[r²SCAN+rVV10] HfSSe/HfS₂ heterobilayer (HfSSe on top, S-Hf-Se from the bottom) with the top layer slid 5/6 of the long cell diagonal from AbC CbA stacking, heterostructure strained to a common lattice, labels start at the bottom plane, capital letters mark anions, AbC AcB stacking sits at 1/3 (remark: not checked against measurements): energy difference relative to the AbC AcB stacking configuration = 36.95 meV per unit cell, interlayer gap Δz between the interfacial atomic planes = 3.370 angstrom, electrostatic potential of the top vacuum region relative to the bottom one = -41.9 mV
[HSE06-D3(BJ) on r²SCAN+rVV10 geometries] bilayer with PtSe₂ below and PtSSe above, AbC BaC stacking, PtSSe layered Se-Pt-S from the bottom, stacking sequence read from the bottom up, capital letters denote anions, lattice-matched by strain (remark: not checked against measurements; sensitive to the layer spacing, which this method didn't relax): energy difference relative to the AbC AcB stacking configuration = -2.83 meV per unit cell